compound  space group  system  method  remark  computed band gap [eV]
BaScSi  P4/nmm  (100) surface, 4.8 Å film  HSE06  -  0.00
Sc5Sb4Se  Immm  (100) surface, 8.1 Å film  HSE06  -  0.00
CdInSbS  R3m, #160  -  HSE06  -  0.27
CrIr$_{3}$ (111) surface  Pm$\bar{3}$m, #221  6.5-Å-thick slab  PBEsol  doubtful  0.00